DFT results

| formula | space group | system | method | remark | enthalpy relative to the rock-salt phase [meV/atom] |
|---|---|---|---|---|---|
| alpha-GeS | Pnma, no. 62 | at 2 GPa | DFT (r2SCAN) | doubtful | -94.43 |
| CsCl-type LiF | - | at 6 GPa | DFT-PBE | doubtful: it includes the strain energy of another functional's geometry | 294.5 |